{"formula": "low-density amorphous InGaZnO4 (4.75 g/cm³)", "case": "In atom (bonded to 4 O and 1 H; to 4 O without the defect; 1.98 Å from the defect) at an O vacancy holding two H (charge +2; as one H on metal and a hydroxyl; the missing O was bonded to 2 In and 1 Ga; nearest metals Ga at 1.7 Å, In at 2.0 Å, In at 2.3 Å, In at 3.6 Å and Zn at 4.6 Å)", "xc": "HSE06 on r²SCAN geometries", "remark": "such values missed their lab check, which had only other elements; a learned potential made the glass", "nuclear quadrupole interaction constant C_Q(¹¹⁵In) [MHz]": 196}